First-principles data

crystal; system; theory; remark; quadrupole coupling C_Q of ⁷¹Ga [MHz]
a-InGaZnO4 (cooling rate 270 K/ps); Ga atom (bonded to 4 O at 1.82 to 1.89 Å) (the lower in coupling of 2 such), defect-free, quenched sample 8; LAK on r2SCAN geometries; "such values missed their lab check; a learned potential made the glass"; 12.2